{"formula": "N,N'-diisopropylacetamidine adsorbed on α-cristobalite SiO2(101) with 4.9 single silanols per nm²", "case": "molecular adsorbate, areal density 0.61 nm⁻²", "xc": "r²SCAN+rVV10", "length of the shortest O-H···N H-bond, measured from the surface H atom to the acceptor [Å]": 1.61, "largest change in C–N bond distance upon adsorption [Å]": 0.025}
{"formula": "Mo(NMe2)4 adsorbed on Si(100)-(2×1), with one OH and one H on each dimer, and every OH on the same side of the row", "case": "molecular adsorbate, areal density 0.85 nm⁻²", "xc": "r²SCAN+rVV10", "remark": "the gap nearly closes, so it's sensitive to the cell and method", "length of the shortest O-H···N H-bond, measured from the surface H atom to the acceptor [Å]": 1.63, "largest change in Mo–N bond distance upon adsorption [Å]": 0.054, "largest change in C–N bond distance upon adsorption [Å]": 0.013}
{"formula": "SiMe3(NEt2) adsorbed on amorphous Al2O3 with 7.2 OH per nm²", "case": "molecular adsorbate, areal density 0.90 nm⁻²", "xc": "r²SCAN+rVV10", "remark": "one small patch, and a learned potential made the glass; the surface is metastable, as it has a lower form", "length of the shortest O-H···N H-bond, measured from the surface H atom to the acceptor [Å]": 1.67, "largest change in Si–N bond distance upon adsorption [Å]": 0.051, "largest change in C–N bond distance upon adsorption [Å]": 0.025, "largest change in Si–C bond distance upon adsorption [Å]": -0.016}
{"formula": "tBuCOOH adsorbed on β-Si3N4(0001) with 6.0 F and 6.0 NH per nm²", "case": "molecular adsorbate, areal density 0.67 nm⁻²", "xc": "r²SCAN+rVV10", "length of the shortest O-H···F H-bond, measured from the adsorbate H atom to the acceptor [Å]": 1.84, "largest change in C–O bond distance upon adsorption [Å]": -0.019, "largest change in d(C–C) from the free to the adsorbed molecule [Å]": 0.012}